DFT results

BN, V_B× center in a sheet, 32-atom supercell at +1.6% equibiaxial in-plane strain, nitrogen-rich environment by optB88-vdW (remark: doubtful: it includes the strain energy of another functional's geometry) => formation energy 7.13 eV